According to r2SCAN+rVV10, a free-standing (0001) film of 6 cation layers cut from wurtzite (P63mc) ZnO (2×2 cell, with 3 × (F⁻ added on the positive face and H⁺ added on the negative face) per 36 Å² cell) (remark: not checked against measurements) has an effective co-ordination number of cation layer 1, counting inwards from the face with positive bound polarisation charge of 5.2, an effective co-ordination number of cation layer 2, counting inwards from the face with positive bound polarisation charge of 3.9, an effective co-ordination number of cation layer 3, counting inwards from the face with positive bound polarisation charge of 3.9, an effective co-ordination number of cation layer 4, counting inwards from the face with positive bound polarisation charge of 3.9, an effective co-ordination number of cation layer 5, counting inwards from the face with positive bound polarisation charge of 3.9 and an effective co-ordination number of cation layer 6, counting inwards from the face with positive bound polarisation charge of 3.8.

At the DD-PBE0 on HSE06 geometries level, a Ti-on-Ga substitution in GaAs (charge 0, spin 1/2, about D2d symmetry, nucleus: Ga with 4 As at 2.45 to 2.46 Å, 4.04 Å from the atom with the most spin, mean of 8 alike) (remark: the isotropic part lacks core polarization) shows an A_iso(⁶⁹Ga) of 71.6 MHz and a ⁶⁹Ga anisotropic hyperfine parameter b (A∥ = a + 2b) of 1.82 MHz.

According to DD-PBE0, interstitial O in amorphous In-Ga-Zn-O with an In:Ga:Zn atomic ratio of 1:3:2 (at a site where it rests at charge 0 as a peroxide ion, with O bonded to Ga at 1.94 Å, Ga at 2.12 Å, and O bonded to Zn at 2.02 Å, Ga at 2.16 Å, Zn at 2.19 Å) (remark: a learned potential made the glass; not checked against measurements, and a related check on crystals missed; a single hole may be bound too weakly; one site in one model; a lower form of another sort isn't counted) has a correlation energy U of -0.60 eV.

At the PBEsol on HSE06 geometries level, a pair made of a N-on-O substitution and a Ti-on-Hf substitution in HfZrO4 (Pc) (polar orthorhombic phase, Hf and Zr in alternate (001) planes, charge 0, spin 1/2, on the O site with 2 Hf and 1 Zr at a mean 2.11 Å, about C1 symmetry, nucleus: Hf with 6 O at 2.03 to 2.27 Å and 1 N at 2.26 Å, 2.26 Å from the atom with the most spin) (remark: hardly checked against measurements for such a metal; this charge is never the stable one; the isotropic part lacks core polarization) shows an isotropic component of the ¹⁷⁷Hf hyperfine tensor of -12.6 MHz and a ¹⁷⁷Hf anisotropic hyperfine parameter b (A∥ = a + 2b) of -0.35 MHz.

According to PBEsol ΔSCF on r2SCAN+rVV10 geometries, an O atom (bonded to S; accepting an H bond from O) of intact adsorbed SOCl2 on hydroxylated monoclinic HfO2(-111), with 2.3 terminal OH and 2.3 bridging OH per nm² (coverage 0.76 per nm²) (remark: its lab check passed, but had no case like this; partly dissociated, with a bond stretched by over 18%; at best metastable, as a reacted form is lower) has a binding energy Eb of the oxygen 1s level with respect to the vacuum level of the surface without adsorbates (calibrated to one measured line) of 536.79 eV and a binding energy offset of the oxygen 1s photoemission peak from the substrate's own peak of 1.44 eV.

At the r2SCAN+rVV10 level, a 6-atom Co cluster on bare monoclinic WO3(001) (lowest heaped or upright form) (remark: an atom lies within the surface) shows a minimum Co–Co distance within the cluster of 2.22 Å, a nearest-neighbour distance to surface O of 1.84 Å, a qB(cluster) of 2.58 e, a cluster net spin magnetic moment from Hirshfeld analysis of 11.0 Bohr magnetons and an E_adh (vs. isolated cluster at its as-adsorbed geometry, positive if bound) of 8.45 eV.

At the RPBE-D3(0) on r2SCAN+rVV10 geometries level, one HF molecule on suspended single-layer hexagonal BN containing a triangular four-atom vacancy, one N and its three neighbours removed, with 6 edge atoms each passivated by a single H (remark: r2SCAN+rVV10 missed its lab check on the few such cases measured; partly strain, at r2SCAN+rVV10's lattice constant) shows an energy of the penetration transition state with respect to the free gas of 0.193 eV and an Ea for membrane permeation (from the physisorbed state) of 0.52 eV.

At the r²SCAN level, a Ga atom (bonded to 4 O; 2.85 Å from the defect) at an O vacancy holding two H (charge +2; as one H on metal and a hydroxyl; the missing O was bonded to 2 Ga; nearest metals Ga at 1.8 Å, Ga at 2.0 Å, Ga at 2.7 Å, In at 3.3 Å and In at 3.5 Å) in amorphous In-Ga oxide (In:Ga = 1:2) (remark: such values missed their lab check; a learned potential made the glass) shows a C_Q(⁷¹Ga) of 21.2 MHz and a quadrupolar asymmetry parameter ηQ of 0.84.

According to HSE06 on r2SCAN geometries, a Ga atom (bonded to 4 O; 2.56 Å from the defect) at interstitial H (charge +1; as a hydroxyl; nearest metals Ga at 2.4 Å, Ga at 2.6 Å, Zn at 2.6 Å, Ga at 2.6 Å and Zn at 3.2 Å) in a-GaZnO (Ga:Zn = 2:1) (remark: such values missed their lab check; a learned potential made the glass) has a C_Q(⁷¹Ga) of -15.4 MHz.

At the rev-vdW-DF2 level, TiF4 on Al3Ti(110) with Al termination and an H precoverage of 17.1 per nm² (A = 1.4 nm²) (remark: this method missed its lab check on clean surfaces; the search may have missed a lower arrangement of the layer) shows an adsorption energy (negative values indicate binding) of -1.00 eV.

According to RPBE ΔSCF on r2SCAN+rVV10 geometries, an O atom (in C12H9Co2O6; bonded to C; O-C 1.18 Å) of reacted dicobalt hexacarbonyl tert-butylacetylene (split into C12H9Co2O6 (on O and Ru) and H (on Ru)) on Ru(0001) surface with a 1/4 ML p(2×2) oxygen adlayer in hcp hollow sites (0.57 nm⁻² coverage) (remark: not checked against measurements; other products may be lower) has a ΔEB(O 1s) + Φ(adsorbate-free surface), relative to gaseous Co2(CO)6(HC≡CtBu), O bonded to C of -3.24 eV.

According to DD-r2SCAN + one-dimensional multiphonon theory with HSE06 coupling, a Sr-on-Al substitution in AlN (μ_tot(q = +1) = 2 μB, μ_tot(q = 0) = 1 μB) (remark: from an extrapolated curve; such values missed their lab check badly, and real capture can be far faster) has a direct multiphonon-emission cross section for valence-band hole capture at 300 K, q = 0 of 1.7e-15 cm².

According to r²SCAN, diffusion of the interstitial Cu along the Σ5 (210)[001] symmetric tilt grain boundary in rock-salt TiN (remark: not checked against measurements) has a migration barrier Em, [001] direction of 0.81 eV, a migration barrier Em, [1-20] direction of 4.56 eV, a minimum migration barrier over directions, relative to the bulk value of -0.39 eV and a migration barrier in the easiest direction minus the bulk's, plus the segregation energy of -7.31 eV.

At the rev-vdW-DF2//r2SCAN+rVV10 level, the ligand transfer F* + BCl3 → Cl* + BFCl2, which hands Cl to a top La atom (originally bonded to 9 F; already with 1 Cl in place of as many F) on LaF3(0001) facet (cell area 1.33 nm²) (remark: not checked against measurements; other bonds change too) shows a ΔE from the most strongly bound state found to the isolated products of 1.02 eV.

At the rev-vdW-DF2 level, the band of the Si-N stretch of N bonded to two C and Si (mixed with the skeletal bend at Si bonded to two C, N and O; skeletal bend at N bonded to two C and Si; one mode per cell) at the reacting site after the step O-H* + SiMe3(NC4H8) → O-SiMe2(NC4H8)* + CH4 on amorphous SiO2 slab bearing 4.1 OH per square nanometer of surface (simulation cell of 1.5 nm²) (remark: such values missed their lab check in r2SCAN+rVV10; one small patch, and a learned potential made the glass; the product may have lower forms; less sure, as it couples to atoms that were held) shows a harmonic frequency of 465 cm-1.

At the HSE06 ΔSCF on r2SCAN+rVV10 geometries level, a C atom (in C2H5Zn; bonded to 2 H, C and Zn) of the adsorbed product of the step O-H* + ZnEt2 → O-ZnEt* + C2H6 on hydroxylated m-ZrO2(-111) surface with terminal OH, bridging OH and H2O coverages of 2.3, 2.3 and 2.3 nm⁻² (0.75 nm⁻² coverage) (remark: not checked against measurements; the product may have lower forms) shows a ΔEB(C 1s) vs. C bonded to 2 H, C and Zn in the free ZnEt2 molecule of -0.97 eV.